* ZnCs2SeSO6 (#166), (0001) biaxial strain, ε = +1%: DFT (PBEsol) strain normal to the (0001) plane -1.126 %
* Ga2NAs (#156), (0001) biaxial strain, ε = +1.2%: DFT (PBEsol) strain normal to the (0001) plane -0.580 %
* ScInO3 (R3c), +1% biaxial strain in the (0001) plane: DFT (PBEsol) strain normal to the (0001) plane -1.015 %
* MoVN2 (#187), (0001) biaxial strain, ε = +2%: DFT (PBEsol) strain normal to the (0001) plane -0.997 %
* α-lithium nitride, (0001) biaxial strain, ε = +0.5%: DFT (PBEsol) strain normal to the (0001) plane -0.047 %
* YTe (yttrium monotelluride) (#187), (0001) biaxial strain, ε = +2.25%: DFT (PBE) strain normal to the (0001) plane -1.411 %
* WMoSe2Te2 (P-6m2), -2.25% biaxial strain in the (0001) plane: PBE+D3(BJ) strain normal to the (0001) plane 0.976 %
* In2SSe2 (P-3m1), -2% biaxial strain in the (0001) plane: r²SCAN+D3(BJ) strain normal to the (0001) plane 1.441 %
* Ga5As3Sb2 (R3m), -0.5% biaxial strain in the (0001) plane: DFT (PBE) strain normal to the (0001) plane 0.228 %
* ordered W0.5Mo0.5B2 (#164), (0001) biaxial strain, ε = -1.2%: DFT (PBEsol) strain normal to the (0001) plane 0.596 %
* ordered GaP0.5Sb0.5 (#160), (0001) biaxial strain, ε = -2%: r2SCAN meta-GGA strain normal to the (0001) plane 0.888 %
* InY3N4 (#166), (0001) biaxial strain, ε = -1.2%: DFT (PBE) strain normal to the (0001) plane 0.633 %
* HfMoN2 (P3m1), -1.6% biaxial strain in the (0001) plane: DFT (PBEsol) strain normal to the (0001) plane 0.856 %
* Ge2SbAlTe5 (#156), (0001) biaxial strain, ε = +2%: rev-vdW-DF2 strain normal to the (0001) plane -2.115 %
* 3R-copper(I) aluminate, (0001) biaxial strain, ε = -2.4%: DFT (PBE) strain normal to the (0001) plane 0.735 %
* VZrS4 (#164), (0001) biaxial strain, ε = +1%: PBE+D3(BJ) strain normal to the (0001) plane -0.395 %
* ordered In0.5Ga0.5Se0.5Te0.5 (#187), (0001) biaxial strain, ε = +0.5%: PBE+D3(BJ) strain normal to the (0001) plane -0.321 %
* B2NP (#160), (0001) biaxial strain, ε = +2%: DFT (PBE) strain normal to the (0001) plane -0.455 %
* Ti3C2Si (#194), (0001) biaxial strain, ε = +1.6%: DFT (PBE) strain normal to the (0001) plane -0.906 %
* Mo2WNbSe8 (#156), (0001) biaxial strain, ε = -1%: PBE+D3(BJ) strain normal to the (0001) plane 0.351 %
* ordered Ga0.5Al0.5N (#166), (0001) biaxial strain, ε = -1%: DFT (PBEsol) strain normal to the (0001) plane 0.266 %
* BiTaSe4 (P-6m2), -0.75% biaxial strain in the (0001) plane: PBE+D3(BJ) strain normal to the (0001) plane 0.458 %
* ordered InGa0.5Al0.5O3 (#187), (0001) biaxial strain, ε = +0.5%: DFT (PBEsol) strain normal to the (0001) plane -0.458 %
* ordered Hf0.25Zr0.25Ti0.5W2 (#156), (0001) biaxial strain, ε = -2.4%: DFT (PBE) strain normal to the (0001) plane 2.279 %